Calculated properties

At the PBE0-D3(BJ)/SMD//B3LYP-D4 level, the aqueous cleavage of the Si-Ge bond of SiH2F-GeH3 (a cluster model of SiGe) by F⁻ (3 further explicit waters, etchant at 1 mol/L, associative path) (remark: this method missed its lab check; no saddle was found, so a constrained structure stands in for it) shows a ΔG(TS3, Si–O formation) vs. separated reactants at 25 °C of 41.3 kJ/mol. At the ωB97M-V/C-PCM//B3LYP-D4 level, the aqueous PAA oxidation of the Si-C bond of Si(OH)F₂-CH₂SiH₃, cluster model of SiC or SiCO (3 further explicit waters, etchant at 1 mol/L, multistep oxidation) (remark: this method missed its lab check; probably too high, as this functional overestimates saddles with a long O-O bond) shows a Gibbs energy of the third transition state relative to the separated reactants (C-O forms, Si-C breaks and O-O breaks, 25 °C) of 130.8 kJ/mol. According to ωB97M-V/C-PCM//B3LYP-D4, the aqueous-phase reaction SiF₃-SiF₃ + OH⁻ (Si–Si cleavage, Si cluster model) (3 further explicit waters, etchant at 1 mol/L, associative path) (remark: this method missed its lab check; the vibrations don't confirm a saddle) has a ΔG(TS3, Si–O formation) vs. separated reactants at 25 °C of -93.1 kJ/mol. At the PBE0-D3(BJ)/SMD//B3LYP-D4 level, the aqueous cleavage of the Si-N bond of Si(NHSiH3)F2-NHSiH3 (a cluster model of silicon nitride) by OH⁻ with N(CH3)4⁺ (3 further explicit waters, etchant at 1 mol/L, its parts already together, associative path) (remark: this method missed its lab check; in ωB97M-V/SMD it lies below a neighboring minimum, so is no barrier from that side) shows a Gibbs energy ΔG at 25 °C of transition state 3 (silicon–nitrogen bond cleavage accompanied by hydrogen transfer) referenced to infinitely separated reactants of -6.8 kJ/mol. At the ωB97M-V/SMD//B3LYP-D4 level, OH⁻-induced Si–H bond rupture in SiH(SiH₃)F-H (a molecular model of silicon) in aqueous media (3 further explicit waters, etchant at 1 mol/L, associative path) (remark: this method missed its lab check; in ωB97M-V/SMD it lies below a neighboring minimum, so is no barrier from that side) shows a Gibbs free energy of TS3 (H transfer) relative to the separated reactants at 25 °C of 14.4 kJ/mol. At the ωB97M-V/C-PCM//B3LYP-D4 level, HF-mediated Si–Ge bond scission in the SiGe model cluster Si(OH)₂F-GeH₃ in water (3 further explicit waters, etchant at 1 mol/L, associative path) (remark: this method missed its lab check; in ωB97M-V/SMD it lies below a neighboring minimum, so is no barrier from that side) shows a G_rel of the 3rd TS (2 H transfers, T = 25 °C, separated reactants as reference) of 51.3 kJ/mol. At the PBE0-D3(BJ)/SMD//B3LYP-D4 level, aqueous HF₂⁻ cleavage of the Si-Sb bond of the SiF₃-SbH₂ cluster, a model of antimony-doped silicon (3 further explicit waters, etchant at 1 mol/L, associative path) (remark: this method missed its lab check; the vibrations don't confirm a saddle) shows a Gibbs free energy change from the isolated reactants to transition state 3 (silicon–antimony bond scission) at 25 °C of 14.6 kJ/mol. According to ωB97M-V/SMD//B3LYP-D4, Si–Si bond scission by aqueous HF₂⁻ in SiF₃-Si(SiH₃)(GeH₃)₂ (SiGe cluster model) (3 further explicit waters, etchant at 1 mol/L, associative path) (remark: this method missed its lab check; the vibrations don't confirm a saddle) has a Gibbs energy of the third transition state relative to the separated reactants, Si-Si breaks, 25 °C of 15.9 kJ/mol.